First-principles data

Pt2CuSn4 in R-3m
functional: r2SCAN+rVV10
volume per atom: 20.6 Å^3/atom

tetragonal In2AlSb3(110) in #119
functional: r2SCAN+rVV10
γ_surf: 0.75 J/m2